Computed values

Crystal & Space group & Case & Theory & Remark & Result \\
\hline
Cs2PtF4Br2 & I4/mmm, No. 139 & - & DFT-r2SCAN & - & hole mass (harmonic mean over directions) 1.735 m_e \\
Ir2BiAsS2 & P21, No. 4 & - & mBJ & - & hole mass (harmonic mean over directions) 0.512 m_e \\
ordered LiAl0.5Ga0.5Se2 & Pc, No. 7 & - & DFT-PBEsol & - & hole mass (harmonic mean over directions) 0.480 m_e \\
PdN2O6 & P21/c, No. 14 & atomically thin sheet, N = 2 layers & DFT (LDA) & - & hole mass (harmonic mean over directions) 2.956 m_e \\
VH4O2ICl & Cm, No. 8 & - & DFT-PBEsol & not the ground state; doubtful & hole mass (harmonic mean over directions) 3.525 m_e \\
InAlGaAs2Sb & P1 & - & TASK & - & hole mass (harmonic mean over directions) 0.174 m_e \\
Zr3S2Se4 & C2/m, No. 12 & atomically thin sheet, N = 3 layers & rVV10 & - & hole mass (harmonic mean over directions) 0.195 m_e \\
Ag3VS3Se & R3m & - & DFT-HSE06 & - & hole mass (harmonic mean over directions) 0.685 m_e; median energy of the optical transitions 5.266 eV \\
InSiO3 & P-31m, No. 162 & - & DFT-r2SCAN & - & hole mass (harmonic mean over directions) 0.578 m_e \\
Mg3Hf2TiN6 & C2/m, No. 12 & - & DFT-r2SCAN & - & hole mass (harmonic mean over directions) 0.453 m_e \\
BaSrSn4O6 & Amm2 & - & DFT-HSE06 & - & hole mass (harmonic mean over directions) 0.305 m_e \\
Na2LaSbTe2S2 & P2/m & - & DFT-PBEsol & doubtful & hole mass (harmonic mean over directions) 0.457 m_e \\